Computed values

formula  space group  method  net magnetic moment [μB/atom]
RhCoNi2Cu2  Cm, #8  hybrid DFT (HSE06)  0.77
Mn2Pd4InPb  R-3m, #166  DFT (PBEsol)  1.05